Computed values

Q: What does HSE03 give for the (11-20) IrCo2Ni surface [P-6m2] (6.5 Å film)?
A: The net spin moment is 1.46 μ_B/atom.